Compound & Space group & Functional & Mean atomic volume [Å^3/atom] \\
\hline
SnIn$_2$MgSb$_4$ & P$\bar{4}$2m, no. 111 & r²SCAN+rVV10 & 34 \\